| Crystal | Space group | System | Theory | Remark | Result |
|---|---|---|---|---|---|
| La₄SnSe₃ | I4/mmm, no. 139 | ε_[110] = -1.5%, uniaxial | PET-OMat-S (machine-learned potential) | - | energy relative to the unstrained structure 1.259 meV atom⁻¹; axial stress under uniaxial loading (tensile positive) -0.887 GPa |
| AgSe₂O₅ | C2/c, no. 15 | (001) in-plane biaxial strain of -3% | r2SCAN+D3(BJ) | - | energy relative to the unstrained structure 6.071 meV atom⁻¹; average of the two in-plane principal stresses (tension taken as positive) -2.019 GPa |
| β-MoB | Cmcm | +1.6% uniaxial strain along [010], other dimensions held | HSE06 | - | energy relative to the unstrained structure 4.498 meV atom⁻¹; axial stress under uniaxial loading (tensile positive) 8.844 GPa |
| D022 VPt3 | I4/mmm | +1.5% biaxial strain in the (100) plane | MEAM (force field) | - | energy relative to the unstrained structure 6.571 meV atom⁻¹; average of the two in-plane principal stresses (tension taken as positive) 4.900 GPa |
| NbWSe₂Te₂ | P3m1, no. 156 | (0001) in-plane biaxial strain of +1% | rev-vdW-DF2 | - | energy relative to the unstrained structure 2.241 meV atom⁻¹; average of the two in-plane principal stresses (tension taken as positive) 1.577 GPa |
| MgTi₂O₄ | Fd3̄m, no. 227 | ε_[111] = +1.2%, uniaxial | PET-OMAD-S (machine-learned potential) | - | energy relative to the unstrained structure 0.384 meV atom⁻¹; axial stress under uniaxial loading (tensile positive) 1.217 GPa |
| Ga₄Al₂PSb₅ | R3, no. 146 | (101̄0) in-plane biaxial strain of -3% | r²SCAN | - | energy relative to the unstrained structure 20.20 meV atom⁻¹; average of the two in-plane principal stresses (tension taken as positive) -3.921 GPa |
| Ba2TlPCl2 | P-6m2 | +4.5% biaxial strain in the (0001) plane, other dimensions held | MACE-MPA-0 (machine-learned potential) | - | energy relative to the unstrained structure 23.06 meV atom⁻¹; average of the two in-plane principal stresses (tension taken as positive) 1.945 GPa |
| FeCo₃Ni₃ | P6₃/m, no. 176 | (0001)-plane biaxial strain: -3.6%, cell clamped out of plane | MACE-MPA-0 (machine-learned potential) | - | energy relative to the unstrained structure 50.09 meV atom⁻¹; average of the two in-plane principal stresses (tension taken as positive) -22.70 GPa |
| Zr₃Ni₄Ge₂Si₂ | Immm, no. 71 | (010) in-plane biaxial strain of +2% | PET-OMat-S (machine-learned potential) | - | energy relative to the unstrained structure 10.49 meV atom⁻¹; average of the two in-plane principal stresses (tension taken as positive) 5.488 GPa |
| Hf₂Zr₂Al₃ | P6/mmm, no. 191 | (0001) in-plane biaxial strain of +2% | MACE-MPA-0 (machine-learned potential) | - | energy relative to the unstrained structure 9.607 meV atom⁻¹; average of the two in-plane principal stresses (tension taken as positive) 3.845 GPa |
| Ta₅Pd₂ | I4/mmm, no. 139 | +3.6% [100] uniaxial strain, lateral dimensions fixed | PBEsol | doubtful | energy relative to the unstrained structure 18.70 meV atom⁻¹ |
| PtPd₂Cu₉ | P4/mmm, no. 123 | ε_[100] = -1%, uniaxial | PET-OMat-S (machine-learned potential) | - | energy relative to the unstrained structure 0.356 meV atom⁻¹; axial stress under uniaxial loading (tensile positive) -0.876 GPa |
| ordered Ta₁.₅Nb₀.₅O₅ | Cm, no. 8 | (001) in-plane biaxial strain of -1.6% | PBEsol | - | energy relative to the unstrained structure 10.15 meV atom⁻¹; average of the two in-plane principal stresses (tension taken as positive) -6.440 GPa |
| Li₁₂As₂BiP | Imm2, no. 44 | ε_[010] = -2.4%, uniaxial | PBEsol | - | energy relative to the unstrained structure 2.880 meV atom⁻¹; axial stress under uniaxial loading (tensile positive) -2.334 GPa |
| CuBi | Pmma, no. 51 | (001) in-plane biaxial strain of +2% | rev-vdW-DF2 | - | energy relative to the unstrained structure 7.148 meV atom⁻¹; average of the two in-plane principal stresses (tension taken as positive) 2.587 GPa |
| Cr₃Fe | Cmcm, no. 63 | (001) in-plane biaxial strain of -2.4% | PET-OMat-S (machine-learned potential) | - | energy relative to the unstrained structure 15.53 meV atom⁻¹; average of the two in-plane principal stresses (tension taken as positive) -9.496 GPa |
| Sc4Ir3 | R-3m | +0.5% uniaxial strain along [11-20] | PET-OMat-S (machine-learned potential) | - | energy relative to the unstrained structure 0.173 meV atom⁻¹; axial stress under uniaxial loading (tensile positive) 0.567 GPa |
| Cu₂CdIn₂Se₅ | Cm, no. 8 | (001) in-plane biaxial strain of +0.8% | PBEsol | - | energy relative to the unstrained structure 0.641 meV atom⁻¹; average of the two in-plane principal stresses (tension taken as positive) 0.514 GPa |
| Al2Ga3N3As2 | C2 | +3% biaxial strain in the (001) plane | PBEsol | - | energy relative to the unstrained structure 16.71 meV atom⁻¹; average of the two in-plane principal stresses (tension taken as positive) 5.962 GPa |
| RhPdAs | P6̄2m, no. 189 | +2% [0001] uniaxial strain, lateral dimensions fixed | PET-OMAD-S (machine-learned potential) | - | energy relative to the unstrained structure 3.505 meV atom⁻¹; axial stress under uniaxial loading (tensile positive) 3.752 GPa |
| Pt₂Al₃ | P3̄m1, no. 164 | ε_[0001] = -2.4%, uniaxial | LDA | doubtful | energy relative to the unstrained structure 8.226 meV atom⁻¹ |
| RuGa₂ | Fddd, no. 70 | (001)-plane biaxial strain: +1%, cell clamped out of plane | SevenNet-l3i5 (machine-learned potential) | - | energy relative to the unstrained structure 3.319 meV atom⁻¹; average of the two in-plane principal stresses (tension taken as positive) 3.603 GPa |
| InSbSSe2 | P3m1 | +0.5% uniaxial strain along [11-20] | PET-OMAD-S+D3(BJ) (machine-learned potential) | - | energy relative to the unstrained structure 0.142 meV atom⁻¹; axial stress under uniaxial loading (tensile positive) 0.391 GPa |